Simulation summary

With DFT (r2SCAN), we obtain for cubic titanium(IV) carbonate (#205) (temperature: 300) a κph ∥ c (300 K, BTE, r2SCAN) of 1.38 W m-1 K-1.

With Boltzmann equation in r²SCAN, with Te's mass set to 183.8, we obtain for Sc6TeO12 (R-3) (temperature: 300, mass of: Te, mass: 183.8) a r2SCAN Boltzmann-transport lattice thermal conductivity κ_lat at 300 K, averaged over x, y and z, with the mass of one element artificially changed of 7.58 W m-1 K-1, a lattice thermal conductivity along the most conductive direction at 300 K (BTE, r2SCAN, atomic mass of one element changed) of 8.80 W m-1 K-1, a lattice thermal conductivity along the least conductive direction at 300 K (BTE, r2SCAN, one element's atomic mass modified) of 6.97 W m-1 K-1, a ratio of κph along the most conductive direction to that along the least conductive at 300 K with one element assigned a different mass (Boltzmann transport, r²SCAN meta-GGA) of 1.26, a mean phonon thermal conductivity of the isotopically pure crystal at 300 K from the Boltzmann transport equation in r2SCAN, with the mass of one element altered of 7.61 W m-1 K-1 and a mean phonon Γ/ω at 300 K (r2SCAN BTE, atomic mass of one species altered) of 1.90 %.

With r²SCAN+U, we obtain for monoclinic Tm2CuO4 (#14) a formation energy of -3.14 eV atom⁻¹.

Calculations on monoclinic Ba2GeTe2Se2 (#11) with r²SCAN+rVV10 yield a formation energy of -1.38 eV atom⁻¹.

Calculations on Cu(IO3)2 (P21) with Boltzmann equation in r²SCAN+U (remark: without scattering by spins) yield a κL,max/κL,min at 300 K from the r²SCAN+U phonon BTE of 1.83, a r2SCAN+U BTE phonon thermal conductivity κph in the direction of poorest heat conduction at 300 K of 1.19 W m-1 K-1, an average lattice thermal conductivity at 300 K from the Boltzmann transport equation with r2SCAN+U of 1.61 W m-1 K-1 and an orientationally averaged lattice contribution to the thermal conductivity for a crystallite size of 50 nm at 300 K (DFT+U, r2SCAN functional) of 1.2 W m-1 K-1.

Calculations on trigonal ScCu2P2 (#164) with DFT (r2SCAN) yield a theoretical density of 5.05 g/cm3, an energy relative to competing phases of -21 meV/atom, a cohesive energy of 4.49 eV atom⁻¹ and an electronic DOS g(EF) of 0.41 per eV per atom.

With Boltzmann transport at a constant relaxation time (r²SCAN's bands fitted to HSE06's, without spin-orbit coupling), we obtain for cubic Lu3Au3Sb4 (#220) (temperature: 600, bands: hse06, doping: 19) a S (ne = 10¹⁹ cm⁻³, T = 600 K, constant τ) of -379 μV K⁻¹, an electron conductivity effective mass at 600 K and a carrier concentration of 10¹⁹ cm⁻³ of 0.28 m_0, a Fermi surface complexity factor at an electron concentration of 10¹⁹ cm⁻³ and 600 K of 6.1, a power factor S²σ at optimal electron doping at 600 K for a relaxation time of 10 fs of 37.3 μW/(cm K²), a doping-optimised n-type power factor along the most favourable axis at 600 K for a 10 fs scattering time of 37.3 μW/(cm K²) and a ratio of the maximum n-type power factor along the best axis to the worst-axis power factor at the same carrier concentration and 600 K of 1.0.

With AMSET without the carriers' screening of phonons (r²SCAN's bands fitted to HSE06's, with spin-orbit coupling), we obtain for rhombohedral CsK2Ag3As2 (#166) a Fröhlich scattering fraction for holes in the impurity-free crystal at 600 K of 96 %, an AMSET p-type PF_best/PF_worst at 600 K and the optimal doping for the best axis of 2.8, a maximum p-type power factor along the best axis at 600 K from AMSET of 17.1 μW/(cm K²), an AMSET-predicted p-type electrical conductivity at a carrier density of 10¹⁹ cm⁻³ and T = 600 K of 14 S/cm and a μh (p = 10¹⁹ cm⁻³, 600 K, AMSET) of 9 cm²/Vs.

Calculations on orthorhombic NiPdSi2 (#26) with r²SCAN, intrinsic part, bands filled at 300 K yield a r²SCAN intrinsic SHC for a spin current polarized along its flow direction of 96 ħ/e S/cm and a σSH (r2SCAN) of 81 ħ/e S/cm.

With r²SCAN+rVV10, we obtain for the (0001) surface of 9R Li (R-3m) an E_surf of 0.55 J m-2.

Calculations on monoclinic Mg2HgSe3 (#9) with r²SCANh yield a calculated direct gap Eg^dir of 2.27 eV, a calculated band-gap energy (incl. SOC) of 2.17 eV, a theoretical density of 4.96 g/cm3 and an energy relative to competing phases of 11 meV/atom.

With DFT (r2SCAN), we obtain for the (301) surface of Fe5Co4 (I4/mmm) an E_surf of 2.64 J m-2.